crystal; symmetry; case; functional; result
In3P3Se4S8; C2; -; HSE06+D3; net moment 0.0 μB/atom
CuBS2; Pna21; -; r2SCAN; "density 4.07 g/cm³; energy above competing phases -12 meV/atom; cohesive energy 4.44 eV/atom"
La4NiAu3Pb4; P-43m; -; r2SCAN; bulk modulus 68 GPa
Pd3Cu21Ag2Au10; C2/m; (001) surface; PBEsol; work function 4.9 eV
InAsSe3; P21/m; (001) surface; r²SCAN+rVV10; ionization energy 5.8 eV
Cs2Ti9Pb5Bi6; R-3m; -; r²SCAN+rVV10; "shear modulus 21 GPa; Young's modulus 54 GPa"
Ba2Pa2O7; Fd-3m; (110) surface; r²SCAN+rVV10; surface energy 1.4 J/m2
Ag15Cu8Cd(PO4)8; P1; -; r2SCAN; "density 6.09 g/cm³; cohesive energy 4.28 eV/atom; states at Fermi level 0.058 per eV per atom"
K2HfO3; P63/mcm; -; HSE06; calculated least direct gap 5.79 eV
ScAu2Al; Cmcm; -; r2SCAN; "density 10.64 g/cm³; energy above competing phases 44 meV/atom; cohesive energy 4.34 eV/atom; states at Fermi level 0.40 per eV per atom"
CaSnSe2; I41/amd; -; r²SCAN+rVV10; "density 4.95 g/cm³; cohesive energy 4.14 eV/atom"
HgInPSe; Pmn21; -; the study of doping limits (r²SCAN, against HSE06's band edges); "p-type doping limit above the valence-band top 0.91 eV; n-type doping limit below the conduction-band bottom -0.42 eV"